First-principles data

Compound  Symmetry  Theory  Remark  Highest-frequency Γ mode without LO–TO splitting [1/cm]
PbZnTe$_2$  P-4m2  PET-OMat-S (machine-learned potential)  without LO-TO splitting  147